Formula  Symmetry  Functional  Shear modulus [GPa]  Young's modulus [GPa]  Poisson ratio  Density [g/cm³]  Hydrostatic bulk modulus [GPa]  Universal anisotropy index
Bi4Mg5Ca  P-3m1  r²SCAN+rVV10  21.0  53.8  0.28  5.78  41.1  0.23
Y3ScC2S2  P3m1  r²SCAN  79.2  193  0.22  4.55  115  0.07
Au6BaGe  R-3m  r²SCAN  15.2  43.0  0.42  12.7  84.9  2.9
MnCoCuZn  F-43m  r²SCAN  66.7  173  0.30  8.19  141  3.3
Y3AsP2  I4/mmm  r²SCAN  61.8  150  0.21  4.75  86.9  0.37
TaTi4C5  I4/m  r²SCAN  211  507  0.20  6.94  279  0.01
Co3Ru  P-6m2  r²SCAN  112  292  0.30  9.97  241  0.14
MgSbS2Cl  C2/m  r²SCAN+rVV10  26.4  64.7  0.23  3.66  37.2  0.52
sodium tetrachloroferrate  P212121  r²SCAN+U+rVV10  7.6  19.7  0.30  2.44  16.3  0.04
CrGa4  Im-3m  r²SCAN  73.9  178  0.21  6.26  101  0.05
Rh2CoMn3As3  Amm2  r²SCAN  54.0  141  0.31  8.35  123  0.11
Ta2Co3Ru3  Pmmm  r²SCAN  122  310  0.27  13  228  0.83
Ni3Cu3Zn2B  P-62m  r²SCAN  57.7  155  0.34  8.65  166  0.58
Rh3NdB2  P6/mmm  r²SCAN  98.0  255  0.30  9.78  215  0.91
Al4Ga2PtLa  P4/mmm  r²SCAN  63.4  157  0.24  6.39  101  0.14
SrCoF6  R-3  r²SCAN+U  9.8  26.0  0.32  3.95  24.2  68
CrB2F8  C2/c  r²SCAN+U  7.8  20.8  0.33  2.81  15.1  7.4
Sc2BiO  P4/nmm  r²SCAN  37.9  100  0.32  6.97  93.6  3.2
Mn3Mg2O8  P63mc  r²SCAN+U  74.0  192  0.30  4.28  152  0.59
Al2Ca5P6  Pbam  r²SCAN  44.3  108  0.21  2.56  62.7  0.10
Ni4La3Si2  C2/m  r²SCAN  27.0  72.9  0.35  6.64  81.0  1.5
K2Zn(H2P2O7)2·2H2O  P-1  r²SCAN  13.6  34.6  0.27  2.48  23.9  1.9
Al5Ni2NbTi2  P4/mbm  r²SCAN  83.5  210  0.26  4.98  146  0.36
Mg6Ir2Au  P-3m1  r²SCAN  28.4  77.0  0.36  7.94  88.5  7.7